With r²SCAN, we obtain for In_{Pb} in MgPbF6 (R-3, No. 148) (1 in every 4 substituted) a substitution energy of 0.74 eV.
Calculations on Cs2NiCl5 (I4mm, No. 107) with PBEsol+SOC yield a magnetic moment per atom of 0.12 μB per atom.
With r²SCAN, we obtain for La_{Ba} (17-fold site) in Ba3Ag8Ga3 (P-1, No. 2) (1 in every 6 substituted) an electronic density of states near the Fermi level (within about 0.4 eV) of 0.474 states/eV per atom.
With r²SCAN+D3(BJ)-ATM, we obtain for Ge_{P} in Li5PS (P4/mmm, No. 123) (1 in every 8 substituted) (remark: doubtful) a net magnetic moment of the simulation cell (spin only) of 0.259 Bohr magnetons and a maximum atom-resolved spin moment of 0.065 Bohr magnetons.
Calculations on NiCu5 (P-3m1, No. 164) with HISS yield a magnetic moment per atom of 0.17 μB per atom.
Calculations on Sc_{Lu}^× in YLuSc2O6 (R3, No. 146) (relative to the pure elements, supercell of 40 atoms) with r²SCAN+D3(BJ)-ATM+SOC (remark: doubtful: it includes the strain energy of another functional's geometry) yield a formation enthalpy of 0.19 eV.
With r²SCAN, we obtain for ZrPt5Zn4 (110) (P4/mmm, No. 123) (8.2 Å thick film) an average nearest-neighbor distance of 2.640 Å, a z_max − z_min of the slab's atomic positions of 7.276 Å and a shortest interatomic contact of 2.553 Å.
Calculations on Ti_{Ta}^× in K3TiTa2O9 (P-3m1, No. 164) (periodic cell with 30 atoms) with AM05 yield an electronic density of states near the Fermi level (within about 0.4 eV) of 0.452 states/eV per atom.
With GGA-PBEsol, we obtain for Hf_{Ca} in Ca2SnO4 (Pbam, No. 55) (1 in every 8 substituted) a calculated largest gap near EF of 1.726 eV and a calculated energy gap between occupied and unoccupied states of 0.461 eV. In the lab, undoped Ca2SnO4 (Pbam) shows a band gap of 5.05 eV.
Calculations on Pb_{Ag} (5-fold site) in Ag2Cr2O7 (P-1, No. 2) (1 in every 8 substituted) with SOGGA11 (remark: doubtful: it includes the strain energy of another functional's geometry) yield a substitution energy of -1.39 eV.
Calculations on FeCo2Ni2 (R-3m, No. 166) with SevenNet-l3i5 (machine-learned potential) yield a min. optical phonon freq. at Γ (imag. as negative) of 79.40 1/cm.
Calculations on Ga_{Si} (site 3 of 3) in Sc2CoPt3Si4 (P-4m2, No. 115) (1 in every 16 substituted) with optPBE-vdW yield an electronic density of states near the Fermi level (within about 0.4 eV) of 0.507 states/eV per atom.